First-principles data

Q: What does rev-vdW-DF2 give for Sn4Si4C5Ge3 (P3m1) (+2.4% biaxial strain in the (0001) plane, other dimensions held)?
A: The mean nearest-neighbor separation is 2.120 angstrom, the shortest Sn–X distance (X in the first shell) is 2.157 angstrom and the maximum distance from Sn to its first-shell neighbors is 2.385 angstrom.